With DFT (PBEsol), we obtain for tetragonal P42/nmc ZrO2 with Ti substituting 12.5% of the cations (clamped to the polar phase's (111) plane at 0% biaxial strain, in its own lowest orientation, one quasi-random Zr28Ti4O64 cell) (remark: the same calculation in r2SCAN+rVV10 missed its lab check) an energy referenced to the polar Pca21 film of 10.7 meV per formula unit.
Calculations on a Zn atom (neighbours O at 1.93, 1.98, 2.23 and 2.36 Å; H at 1.69 Å; nearest metal Zn at 2.74 Å; 1.69 Å from the defect) at interstitial H (charge -1; as H on metal; nearest metals Zn at 1.7 Å, Zn at 1.7 Å, Zn at 2.8 Å, Zn at 3.1 Å and Ga at 3.2 Å) in amorphous Ga-Zn oxide (Ga:Zn = 1:1) with r2SCAN ΔSCF (remark: not checked against measurements; a learned potential made the glass; usually not the lowest form at this charge; without the cell's charged background, about 0.2 eV higher per unit of positive charge) yield a Zn 2p chemical shift in binding energy, referenced to the average of all Zn sites in the defect-free film of 0.02 eV.
With DFT (r2SCAN), we obtain for Ta diffusion along the (20-21)[1-210] symmetric tilt grain boundary in hcp Ru (remark: this method missed its lab check) an activation energy for diffusion along [1-210] (including any defect formation energy) of 3.40 eV, an activation energy for diffusion along [10-1-4] (including any defect formation energy) of 4.59 eV, an activation energy difference relative to bulk diffusion, along the easiest direction of -1.69 eV and a minimum Qgb plus segregation energy, relative to lattice diffusion of -2.23 eV.
With rev-vdW-DF2, we obtain for CH2 adsorbed on Si-terminated PtSi(011) (axes b < a < c) precovered with 3.8 CH3 per nm² (1.58 nm² cell) a d_min(C–Si), adsorbate C to surface Si of 1.83 Å, a d_min(C–Pt), adsorbate C to surface Pt of 2.29 Å and a C–H bond distance in the adsorbate of 1.09 Å.